Computed values

Calculations on Sc2PdSi2 (space group C2/m, No. 12) ([001] axis strained uniaxially by +2.4%) with r2SCAN+rVV10 yield a calculated E_gap of 0.0 eV.
With DD-RSH-CAM, we obtain for C7H16F3NO3S (space group P-1) a calculated E_gap of 11.4 eV.